First-principles data

RuCl2(CO)3 adsorbed on Ru(0001) already carrying 23.6 B adatoms per square nanometre, slab area 1.02 × 10⁻¹⁴ cm² per cell by rev-vdW-DF2 (remark: the surface itself rearranges; the layer has a lower arrangement that the search missed; the search may have missed a lower arrangement of the layer) => shortest bond from adsorbate Ru to surface B 2.29 Å, shortest bond from adsorbate Cl to surface B 1.89 Å, longest Ru-C bond length within the adsorbate 1.95 Å, C-O bond length within the adsorbate 1.15 Å, longest Ru-Cl bond length within the adsorbate 2.53 Å